Calculated properties

Crystal; Space group; Case; Method; Average outward relaxation of the first-neighbor shell around the defect [Å]; Largest displacement magnitude among host-lattice atoms [Å]
Na4BeAlSi4O12Cl; I-4; neutral Si vacancy, 46-atom cell; r2SCAN; 0.163; 0.383